| Formula | Symmetry | System | Functional | Remark | Result |
|---|---|---|---|---|---|
| α-cristobalite SiO2(101) with 4.9 single silanols per nm² | - | band of the O-H stretch of hydrogen-bonded OH bonded to Si (the lower in wavenumber of 2 such; one mode per cell) at the reacting site after the step O-H* + HfCp(NMe2)3 → O-Hf(C5H5)(NMe2)2* + HNMe2, 1.6 nm² cell | r2SCAN+rVV10 | such values missed their lab check in r2SCAN+rVV10; the product may have lower forms | harmonic frequency ω 2596 cm⁻¹; harmonic frequency of the deuterated isotopologue (D replacing H) 1914 cm⁻¹ |
| β-Si3N4 | P63/m | C on Si's site next to Ti on Si's site, charge -2, C1 symmetry, local vibrational mode: the 2nd highest of 2 found about its light atoms, in a phonon gap | RPBE at r2SCAN's lattice | its lab check passed, but had no case like this; the ground state's spin is unsure; the defect has a further local mode, which wasn't calculated; further local modes may be missing; may lie within the host's longitudinal optical band | harmonic frequency ω 764 cm⁻¹ |
| InGaZnO4 (IGZO) | #10 | aluminum replacing gallium paired with a hydrogen interstitial defect, Ga and Zn ordered in rows, charge +1, C1 but nearly Cs symmetry, local vibrational mode: the highest of 4, mainly a stretch of O-H | HSE06 at r2SCAN's lattice | - | harmonic frequency ω 3746 cm⁻¹ |
| monoclinic hafnia | #14 | carbon replacing oxygen paired with tantalum replacing hafnium, charge +3, at a 3-fold site of O, C1 symmetry, local vibrational mode: the only one, mainly a stretch of Ta-C | PBEsol at r2SCAN's lattice | its lab check passed, but had no case like this; the structure may be metastable in r2SCAN | harmonic frequency ω 904 cm⁻¹ |
| Si(001)-2×1 with all other surface sites capped by H | - | band of the wag of H bonded to B and Si (mixed with the motion of the slab's own bonds; twist of BH2 bonded to two Si; one mode per cell) at the reacting site after the step B2H6(g) → BH3* + BH3(g) (at the two atoms of one dimer (bare Si and bare Si)), 2.4 nm² cell | r2SCAN+rVV10 | the product may have lower forms; less sure, as it couples to atoms that were held | harmonic frequency ω 474 cm⁻¹; harmonic frequency of the deuterated isotopologue (D replacing H) 412 cm⁻¹ |
| wurtzite GaN | P63mc | interstitial N, charge -1, Cs symmetry, local vibrational mode: the 3rd highest of 5 | DFT-r2SCAN | - | harmonic frequency ω 863 cm⁻¹; harmonic vibrational frequency with the defect's ¹⁴N replaced by ¹⁵N 838 cm⁻¹ |
| H-covered Ge(001)-2×1, with its top layer of Si | - | band of the Si-H stretch of SiH2 bonded to two Ge (4 modes per cell) at the reacting site before the step H* + H* → H2(g) (with both atoms from the first of two neighbouring top atoms that aren't dimerised (SiH-H and SiH-H); each site atom also has an outer H), 2.6 nm² cell | r2SCAN+rVV10 | - | harmonic band position averaged over modes with intensities as weights 2169 cm⁻¹; Morse-corrected vibrational frequency 2090 cm⁻¹; harmonic frequency of the deuterated isotopologue (D replacing H) 1559 cm⁻¹ |
| GaAs(110), with one OH on each top Ga and one H on each top As | - | band of the bend of AsH bonded to three Ga (12 modes per cell), 1.4 nm² cell | r2SCAN+rVV10 | - | harmonic band position averaged over modes with intensities as weights 542 cm⁻¹; harmonic frequency of the deuterated isotopologue (D replacing H) 391 cm⁻¹ |
| gaseous V(O)H2⁺ | - | triplet, rearranged, cation of: dihydridooxovanadium | ωB97X-D3(BJ) | - | harmonic wavenumber of normal mode 1 of 6 in order of increasing frequency 188 cm⁻¹; harmonic wavenumber of normal mode 2 of 6 in order of increasing frequency 233 cm⁻¹; harmonic wavenumber of normal mode 3 of 6 in order of increasing frequency 595 cm⁻¹; harmonic wavenumber of normal mode 4 of 6 in order of increasing frequency 905 cm⁻¹; harmonic wavenumber of normal mode 5 of 6 in order of increasing frequency 1192 cm⁻¹; harmonic wavenumber of normal mode 6 of 6 in order of increasing frequency 4116 cm⁻¹ |
| hydroxylated (-111) surface of monoclinic ZrO2 with 2.3 terminal OH/nm², 2.3 bridging OH/nm² and 2.3 H2O/nm² | - | band of the Zr-O stretch of OH bonded to Zr (3 modes per cell), 1.3 nm² cell | DFT-PBEsol | such values missed their lab check in r2SCAN+rVV10; less sure, as it couples to atoms that were held | harmonic band position averaged over modes with intensities as weights 461 cm⁻¹ |
| 4H-SiC | P63mc | P on Si's site next to interstitial H, 4H polytype, charge 0, Cs symmetry, local vibrational mode: the highest of 5 | HSE06 at r2SCAN's lattice | - | harmonic frequency ω 1590 cm⁻¹ |
| gaseous YFCl2⁻ | - | doublet, anion of: dichlorofluoroyttrium | ωB97X-D3(BJ) | - | harmonic wavenumber of normal mode 1 of 6 in order of increasing frequency 70 cm⁻¹; harmonic wavenumber of normal mode 2 of 6 in order of increasing frequency 94 cm⁻¹; harmonic wavenumber of normal mode 3 of 6 in order of increasing frequency 112 cm⁻¹; harmonic wavenumber of normal mode 4 of 6 in order of increasing frequency 302 cm⁻¹; harmonic wavenumber of normal mode 5 of 6 in order of increasing frequency 322 cm⁻¹; harmonic wavenumber of normal mode 6 of 6 in order of increasing frequency 534 cm⁻¹ |